Within r2SCANh, Be11RhSe12 (space group C2) is found to have a theoretical band gap of 0.15 eV.
K2NaAs (space group Cmcm, #63) was studied in HSE06, where its average volume per atom equals 34.3 Å^3/atom.
V2Re (space group P42/mnm) was studied in r2SCAN, where its density equals 11.30 g/cc, its decomposition energy ΔE_d (compound minus competing phases) equals 234 meV/atom, its E_coh per atom equals 5.79 eV atom⁻¹ and its Fermi-level density of states equals 0.96 per eV per atom.
Mg3ZnSe4 (space group I-42m, #121) was studied in r2SCAN+rVV10, where its G-modulus equals 19 GPa and its elastic modulus (E) equals 52 GPa.